1. α-aluminum(III) oxide, F–C complex (F_O–C_Al), charge +3, spin 1/2, about C1 symmetry, nucleus: Al with 5 O at 1.81 to 2.00 Å, 2.0 Å from the atom with the most spin: DD-PBE0 on HSE06 geometries e²qQ/h of ²⁷Al 8.35 MHz, local spin population from Voronoi analysis -0.006 electrons